Formula, Symmetry, System, Functional, Result
Ti₅Si₃O, P6₃/mcm, -, GGA-PBEsol, density of states within about 0.4 eV of the Fermi level 0.539 states/eV per atom; shear modulus (Hill average) 125.7 GPa; Young's modulus (Hill average) 304.2 GPa; elastic constant C11 355.0 GPa; elastic constant C12 106.6 GPa; elastic constant C13 85.92 GPa
FeCo₃Pt₄, I4/mmm, "neutral platinum on the iron site, supercell size: 32 atoms", GGA-PBEsol, density of states within about 0.4 eV of the Fermi level 1.090 states/eV per atom; spin polarisation near the Fermi level -46.26 %; net spin moment of the cell 36.98 μB; largest spin moment on one atom 2.970 μB